Simulation summary

According to LDA, hexagonal close-packed Mg (+2% equibiaxial strain in (0001)) (remark: doubtful: the k-mesh, or the interpolation on it, may be too coarse) has a lowest optical phonon at the zone centre (negative if imaginary) of 131.8 cm⁻¹. According to EAM (force field), MgTi3Fe4 in R-3m has a lowest optical phonon at the zone centre (negative if imaginary) of 124.1 cm⁻¹. At the PBEsol level, GaAlPSb in Pmc21 shows a lowest optical phonon at the zone centre (negative if imaginary) of 49.77 cm⁻¹. According to PET-MAD-S 1.6 (machine-learned potential), Ba4Sn2SO7 in C2/m has a lowest optical phonon at the zone centre (negative if imaginary) of 50.01 cm⁻¹.